tetragonal N6 Sc5 Y1 (space group P4/mmm, #123) | r2SCAN | lattice constant a: 3.243 Å | lattice constant c: 13.68 Å
triclinic Ag3 Sb2 Sn2 (space group P-1, #2) | OFR2 | density of states within about 0.4 eV of the Fermi level: 0.409 states/eV per atom
tetragonal Na1 O6 Rb1 Ta2 (space group P4/mmm, #123), neutral oxygen vacancy (V_O) (2-fold site), 30-atom cell | r2SCAN (remark: doubtful: the moment doesn't fit the electron count, so bands are partly filled on this k-mesh) | theoretical widest gap near the Fermi level: 1.613 eV | theoretical gap between filled and empty levels: 0.000 eV
In4N2PAs (space group P1), O substituting for N (site 1 of 2), 1 in 8 | HSE06 | substitution energy: -2.88 eV